Calculated properties

Cr1 Se8 Ta3 (space group #187) was studied in r2SCAN+rVV10, where its magnetization M equals 0.1 Bohr magnetons per atom.
Within r2SCAN+rVV10, Cs2 Li2 Pa1 Se4 (space group #12) is found to have a magnetization M of 0.0 Bohr magnetons per atom.
Within DFT-r2SCAN, MnPt2Zn (space group Pmmm) is found to have a magnetization M of 0.0 Bohr magnetons per atom.
Within DFT-r2SCAN, Ba3 Ca7 Sr2 (space group #10) is found to have a magnetization M of 0.1 Bohr magnetons per atom.
La6 Ni1 Sn2 (space group #189) was studied in DFT-r2SCAN, where its magnetization M equals 0.2 Bohr magnetons per atom.
Cl3 Pu1 (space group #148) was studied in r2SCAN+rVV10, where its magnetization M equals 0.0 Bohr magnetons per atom.
Within r2SCAN+U+rVV10, Cl5 Tl2 V1 (space group #123) is found to have a magnetization M of 0.0 Bohr magnetons per atom.
Within DFT-r2SCAN, FeSn4 (space group P4/mmm) is found to have a magnetization M of 0.0 Bohr magnetons per atom.